DFT results

* monolayer HfNI stacked on monolayer PtSe2: r²SCAN+rVV10 with HSE06 band edges (remark: this method failed a lab check: barrier for holes) hole barrier from the lower sheet into the upper -0.557 eV
* GaS on Mo0.75W0.25S2: r²SCAN+rVV10 with HSE06 band edges (remark: this method failed a lab check: barrier for holes) hole barrier from the lower sheet into the upper 0.668 eV